DFT results

compound & space group & theory & ε′(633 nm) & imaginary part of the relative permittivity at 633 nm \\
\hline
YMg₂Al₅ & I4/mmm & r2SCAN & -9.3 & 32 \\
TiIrAu & Cmcm & r2SCAN & 9.4 & 28 \\
La₂YZnO & P4/mmm & r2SCAN & -6.6 & 23 \\
YScRhPt & P4mm & r2SCAN & -6.2 & 9.9 \\
Cu₂ZnAsS₄ & I4̄2m & r2SCAN & 10 & 4.9 \\
Sc5RhIn4 & P4/mmm & r2SCAN & 2.8 & 16 \\
La₃Ni₇Au₂ & R3̄m & r2SCAN & -1.8 & 23 \\
LaNiNb₂N₄ & Cmcm & r2SCAN & 10 & 19 \\
YIrSn₃ & I4mm & r2SCAN & 0.05 & 25 \\
Sr₂PdSb₂ & C2/m & r2SCAN+rVV10 & 8.0 & 12 \\
ordered In₀.₂Ga₀.₈ & I4/mmm & r2SCAN & -34 & 48 \\
Cr₂Fe₃Ge₂ & R3m & r2SCAN & 2.5 & 25 \\